germanium (space group Fd-3m) with a substitutional antimony concentration of 1.4×10²¹ atoms/cm³ (3.12 at.%), periodic charge-neutral doping, pristine r2SCAN lattice constants, SOC not included, using the L-valley conduction band edge / LAK on r²SCAN geometries (remark: not checked against measurements) / position of the Γ conduction-band minimum relative to Ec before doping: 0.032 eV / shift of the Γ-point conduction band valley relative to EC after doping: 0.026 eV / height of the valley at 0.81 of the Γ-to-X distance above the bottom of the conduction band in the pure host: 0.301 eV / change in E_valley − Ec on doping for the conduction valley at k = 0.81 ΓX: -0.027 eV